Calculated properties

AlCl-covered Co(0001), lateral cell area: 0.85 nm²
functional: RPBE//rev-vdW-DF2
remark: not checked against measurements; lies above a mixture of thinner and denser layers in rev-vdW-DF2
ΔE_ads per adsorbate (mean, 3.5 nm^-2, negative = exothermic): -2.13 eV
ΔE_ads per adsorbate (mean, 4.7 nm^-2, negative = exothermic): -2.17 eV

CH3/NbSi2(10-12) adlayer system with Si termination, lateral cell area: 1.53 nm²
functional: optB88-vdW//rev-vdW-DF2
remark: not checked against measurements; the surface itself rearranges; may be far too high, as forms that rebuild the surface were set aside
ΔE_ads per adsorbate (mean, 9.8 nm^-2, negative = exothermic): -2.02 eV